DFT results

Si: the Si(001) surface with 1 Ge and 2 Si added, structure 995d37 / PBEsol / energy change from the start 0.20 eV